{"formula": "SiH(CH3)3 on acac-precovered Mo(110) (2.3 acac/nm²)", "case": "1.75 nm² cell, acac: acetylacetonate", "xc": "optB88-vdW//rev-vdW-DF2", "remark": "the same calculation in rev-vdW-DF2 missed its lab check on clean surfaces; an adsorbed state may be short-lived; it may split as it lands; the layer has a lower arrangement that the search missed; the clean surface's cell may differ in width", "change in adsorption energy from the clean surface (positive if weaker) [eV]": -0.11}